DFT results

At the DFT (r2SCAN) level, RbAgHfF$_6$ in P312 shows a lowest zone-center optical phonon frequency (negative if imaginary) of 15.10 cm⁻¹, an orientationally averaged electronic relative permittivity ε$_r$,∞ of 2.015, an isotropically averaged refractive index n(λ → ∞) of 1.420 and an extraordinary minus ordinary refractive index of -0.061.

At the DFT (PBEsol) level, B2NP in P3m1 (+1.5% biaxial strain in the (11-20) plane) shows an elastic strain energy of 6.941 meV atom⁻¹ and an average of the two in-plane principal stresses (tension taken as positive) of 8.354 GPa.

At the DFT (PBEsol) level, aluminium monotelluride (AlTe) in Fm$\bar{3}$m (-0.75% uniaxial strain parallel to [001]) (remark: without LO-TO splitting) shows a highest optical phonon frequency at Γ of 168 cm⁻¹.

At the DFT (PBEsol) level, KNa$_7$Se$_4$ in P$\bar{4}$3m shows a static dielectric constant ε$_0$ of 8.

According to SevenNet-l3i5 (machine-learned potential), Zr$_5$TiSn$_2$ in I4/mmm has a G$_H$ of 28.00 GPa, a polycrystalline Young's modulus (Hill) of 77.27 GPa, a Γ-point frequency of the computational cell's topmost phonon branch of 158.4 cm⁻¹, a Ti$_3$Sn–Zr$_3$Sn mixing energy (Pm$\bar{3}$m endmembers as reference) of 14.96 meV atom⁻¹, a ν (Hill average) of 0.380 and an aggregate compressional wave velocity V$_P$ of 4.524 km/s.

According to optPBE-vdW, Al$_2$IBr in C2/m has a formation energy per atom of -0.7 eV per atom.

At the MS-B86bl level, TaPd in P4/nmm (+0.8% uniaxial strain along [100]) shows a cell volume per atom of 16 Å^3/atom.

According to DFT (r2SCAN), Ni$_2$PdSn in P4/mmm (remark: doubtful) has an ab-plane electron-phonon resistivity at room temperature of 44.27 μΩ cm, a 300 K lattice-scattering resistivity along c of 38.74 μΩ cm, a λ$_{ep}$ of 0.109 and an electronic mean free path at room temperature of 11.85 nm.

According to DFT (PBEsol), BaCa$_3$Si$_8$ in R32 has a lowest zone-center optical phonon frequency (negative if imaginary) of 68.40 cm⁻¹.

At the DFT (PBEsol) level, Ta$_3$Ti$_5$ in P4/mmm (remark: doubtful: it relaxed to a cell whose proportions differ from the given one's by over 8%; without LO-TO splitting) shows a highest optical phonon frequency at Γ of 226 cm⁻¹.

According to hybrid DFT (HSE06), Cs$_2$Au$_2$HfSe$_3$S in P1 has a calculated lowest direct bandgap of 2.291 eV.

According to r²SCAN+D3(BJ)-ATM, In4N3P in P-43m has a formation energy per atom of -0.1 eV per atom.

At the DFT (PBEsol) level, Au$_3$NbS$_3$Te in R3m shows a bulk modulus B$_0$ of 40 GPa.

At the DFT (r2SCAN) level, Mg5ZrPd3Zn3 in Imm2 (remark: without LO-TO splitting) shows a highest optical phonon frequency at Γ of 283 cm⁻¹.

According to DFT (r2SCAN), TiCo$_3$B in Pm$\bar{3}$m (in the unit cell of ZrCo$_3$B) (remark: doubtful) has a lowest zone-center optical phonon frequency (negative if imaginary) of 126.8 cm⁻¹.

At the LAK level, rhombohedral barium titanium oxide (-0.8% uniaxial strain parallel to [1$\bar{1}$00]) shows a calculated band gap of 2.7 eV. In the lab, unstrained BaTiO3 (perovskite, P4mm) shows a band gap of 3.3 eV (approximate).

At the DFT (PBEsol) level, Sr$_2$ZnCdO$_2$Te$_2$ in Cm shows an effective mass of electrons of 0.19 mₑ.

At the PBEsol0 level, Ga$_5$As$_4$Sb in Imm2 shows a calculated lowest direct bandgap of 1.390 eV.

According to PET-MAD-S 1.6+D3(BJ) (machine-learned potential), HfZrRh$_2$P$_2$ in R3m has a G$_H$ of 53.67 GPa, a polycrystalline Young's modulus (Hill) of 143.3 GPa, a C11 of 221.3 GPa, a C12 of 110.7 GPa, a C13 of 102.8 GPa and a C33 of 227.2 GPa.

According to DFT (r2SCAN), Y$_6$TeS$_{12}$ in R$\bar{3}$ has a lowest zone-center optical phonon frequency (negative if imaginary) of 74.88 cm⁻¹.

At the OFR2 level, HfTeS$_4$ in C2/m (remark: doubtful) shows an effective mass of electrons of 0.39 mₑ.

According to SCAN, Nb$_2$PtS$_4$Se$_2$ in P3m1 (remark: doubtful: it includes the strain energy of another functional's geometry) has a formation energy per atom of -0.9 eV per atom.

According to HSE03, La$_2$Cd$_4$Zn$_2$GaSn in C222 has a near-Fermi-level density of states (DOS, window half-width ≈ 0.2 eV) of 0.321 states/eV per atom.

At the r²SCAN+rVV10 level, TiRuAl$_4$ in Amm2 shows a cell volume per atom of 15 Å^3/atom.